Computed values

Within PBEsol, tetragonal CaCr₄C₄ in I4/m is found to have a mass density of 5.22 g cm⁻³, an energy above the convex hull of competing phases of 51 meV/atom and a N(E_F) of 0.71 per eV per atom.